DFT results

formula; symmetry; case; theory; remark; result
LaNiAuSn2 intermetallic; No. 129; Sn-119 Moessbauer spectrometry; r2SCAN meta-GGA; -; mean isomer shift against CaSnO3 or SnO2 1.76 mm/s
Sc3ZrP3; P213; -; r2SCAN meta-GGA; -; "shear modulus 60.6 GPa; Young's modulus 155 GPa; Poisson ratio 0.28; density 4.25 g/cm³; hydrostatic bulk modulus 115 GPa; universal anisotropy index 0.34"
Pd2TiIn; P63/mmc; -; r2SCAN meta-GGA; -; "electrons per atom (filled shells, In 5p) 2.4; band centre from the Fermi level (filled shells, In 5p) -2.95 eV"
CsSrNbS4; P21/m; -; r2SCAN+rVV10; -; distance to the next valence band 0.01 eV
C10H8N4O3S; No. 4; -; HSE06 hybrid DFT; -; calculated band gap 4.25 eV
Nb2CuAl3 intermetallic; No. 194; -; r2SCAN meta-GGA; -; "nearest neighbours (Cu–Al) 2.49 Å; nearest neighbours (Nb–Nb) 2.88 Å"
copper cobalt iridium sulfide CuCoIrS4; No. 74; -; r2SCAN meta-GGA; -; "field gradient Vzz (Cu) 1.81 ×10²¹ V/m²; field gradient's asymmetry (Cu) 0.93; quadrupole coupling size (Cu) 9.63 MHz; highest NQR line (Cu) 5.47 MHz; field gradient Vzz (Co) -3.43 ×10²¹ V/m²; field gradient's asymmetry (Co) 0.31"
chromium tantalate (CrTaO4); No. 13; -; r2SCAN+U; -; "energy above hull 0.0 meV/atom; density 7.69 g/cm³; formation energy with spin-orbit coupling -2.877 eV/atom"
cobalt platinum fluoride CoPtF6; No. 148; -; r2SCAN+U shifted to the HSE06 gap; -; "onset of direct absorption at 1 per μm 3.62 eV; calculated onset above band gap 0.12 eV; onset of direct absorption at 10 per μm 3.77 eV; direct absorption at 589 nm 0.00 per μm; efficiency of an ideal solar cell 0.5 μm thick by direct absorption 0.8 %"
BaSr5Zn6 intermetallic; No. 65; -; r2SCAN meta-GGA; metallic, and in good metals electrons carry most of the heat; "bulk over shear modulus 1.50; longitudinal sound speed 3.38 km/s; transverse sound speed 2.01 km/s; mean sound speed 2.22 km/s; Debye temperature 213 K; minimum lattice thermal conductivity 0.43 W/(m K)"
C22H26Cl2N6Pd; No. 2; -; HSE06 hybrid DFT; -; "calculated least direct gap 4.09 eV; calculated band gap with spin-orbit coupling 3.99 eV"
Ti2NbMo intermetallic; No. 12; -; r2SCAN meta-GGA; -; "electrons per atom (filled shells, Ti 3d) 2.8; band centre from the Fermi level (filled shells, Ti 3d) -1.20 eV; electrons per atom (filled shells, Nb 4d) 4.4; band centre from the Fermi level (filled shells, Nb 4d) -1.84 eV; electrons per atom (filled shells, Mo 4d) 5.4; band centre from the Fermi level (filled shells, Mo 4d) -1.95 eV"